Sb<sub>3</sub>In<sub>2</sub> (P-3m1, trigonal) / PET-OMAD-S (machine-learned potential) (remark: doubtful: it relaxed to a cell whose proportions differ from the given one's by over 8%) / formation energy 0.06 eV per atom
AgBiTeCl<sub>2</sub> (Cmcm, orthorhombic) / DFT-LDA (remark: doubtful: it includes the strain energy of another functional's geometry) / formation energy -0.58 eV per atom
cubic vacancy-ordered double perovskite rubidium hexaiodostannate / MACE-MPA-0 (machine-learned potential) / formation energy -1.04 eV per atom
PdPtCd<sub>4</sub>MgZn (Fmm2, orthorhombic) / GGA-PBE / formation energy -0.23 eV per atom
Ge<sub>10</sub>SiCP<sub>12</sub>, atomically thin sheet / SCAN (remark: doubtful: it includes the strain energy of another functional's geometry) / formation energy 0.08 eV per atom
Ti<sub>2</sub>SO<sub>3</sub> (Amm2, orthorhombic) / SevenNet-l3i5 (machine-learned potential) / formation energy -2.46 eV per atom
ordered In<sub>0.5</sub>Ga<sub>0.5</sub>Se (R3m, rhombohedral), atomically thin sheet, 1 layer / r²SCAN+D4 (remark: doubtful: it includes the strain energy of another functional's geometry) / formation energy -0.60 eV per atom
CuCoAl2 (P4/mmm) / RPBE (remark: doubtful: it includes the strain energy of another functional's geometry) / formation energy -0.35 eV per atom
In2Al3As5 (R3m) / GGA-PBEsol / formation energy -0.32 eV per atom
HfTaSi<sub>4</sub> (C2/m, monoclinic) / LAK (remark: doubtful: it includes the strain energy of another functional's geometry) / formation energy -0.28 eV per atom
TiTa<sub>2</sub>NbC<sub>4</sub> (P2/m, monoclinic) / r2SCAN meta-GGA (remark: doubtful: it includes the strain energy of another functional's geometry) / formation energy -0.84 eV per atom
Al2PCl (Pmn21) / RPBE+D3 / formation energy -0.62 eV per atom
Fe<sub>4</sub>Co<sub>2</sub>NiPd (Pmma, orthorhombic) / PET-OMat-S (machine-learned potential) (remark: doubtful: it relaxed to a cell whose proportions differ from the given one's by over 8%) / formation energy 0.02 eV per atom
YPb<sub>3</sub> (Pm-3m, cubic) / PET-OMat-S (machine-learned potential) / formation energy -0.30 eV per atom [measured: formation enthalpy -112.1 kJ/mol (direct isoperibol calorimetry)]
Zr3Ru2WSi3 (Amm2) / r2SCAN meta-GGA (remark: doubtful: it includes the strain energy of another functional's geometry) / formation energy -0.88 eV per atom
Zr3SnS8 (P-3m1) / PBE+D3(BJ) / formation energy -1.34 eV per atom
ordered Sn<sub>0.25</sub>Si<sub>0.125</sub>Ge<sub>0.625</sub> (Ima2, orthorhombic) / DFT-LDA (remark: doubtful: it includes the strain energy of another functional's geometry) / formation energy 0.08 eV per atom
Ag<sub>3</sub>Pt (Pm-3m, cubic) / revPBE / formation energy 0.01 eV per atom
MnZn (Pm-3m, cubic) / MACE-MPA-0 (machine-learned potential) / formation energy 0.04 eV per atom
Sn3S2Se4 (Cm), sheet, 1 layer / DFT-LDA / formation energy -0.32 eV per atom
Hf3GeO8 (C2/m) / PW91 (remark: doubtful: it includes the strain energy of another functional's geometry) / formation energy -3.10 eV per atom
tetradymite-type Bi<sub>2</sub>Se<sub>2</sub>Te / MACE-MPA-0+D3(BJ) (machine-learned potential) / formation energy -0.36 eV per atom [measured: formation enthalpy -128 kJ/mol]
ordered Hf<sub>0.8</sub>Zr<sub>0.2</sub>Se<sub>2</sub> (C2/m, monoclinic) / r²SCAN+rVV10 (remark: doubtful: it includes the strain energy of another functional's geometry) / formation energy -1.56 eV per atom
GeBiSbTe4 (R3m), ultrathin sheet, thickness 1 layer / MACE-MPA-0 (machine-learned potential) (remark: doubtful: it includes the strain energy of another functional's geometry) / formation energy -0.17 eV per atom
TiPtSi<sub>2</sub> (Pmn2<sub>1</sub>, orthorhombic) / GGA-PBE / formation energy -0.57 eV per atom
hafnium trisulfide (HfS<sub>3</sub>) (P2<sub>1</sub>/m, monoclinic) / PET-OMAD-S (machine-learned potential) (remark: doubtful: it includes the strain energy of another functional's geometry) / formation energy -1.27 eV per atom
tricobalt boride (Co<sub>3</sub>B) (Pnma, orthorhombic) / optB86b-vdW (remark: doubtful: it includes the strain energy of another functional's geometry) / formation energy -0.19 eV per atom
costibite cobalt antimony sulfide (Pmn2<sub>1</sub>, orthorhombic) / DFT-LDA / formation energy -0.48 eV per atom
In2B3AlAs6 (Cm) / r2SCAN meta-GGA (remark: doubtful: it includes the strain energy of another functional's geometry) / formation energy -0.02 eV per atom
In2Ga2SSe3 (P3m1) / PET-OMat-S+D3(BJ) (machine-learned potential) / formation energy -0.52 eV per atom
chalcopyrite AgInSe2 (I-42d) / r2SCAN meta-GGA / formation energy -0.53 eV per atom [measured: formation enthalpy -241.8 kJ/mol, or -0.6265 eV/atom]
NaIn<sub>2</sub> (P6/mmm, hexagonal) / GGA-PBE / formation energy -0.12 eV per atom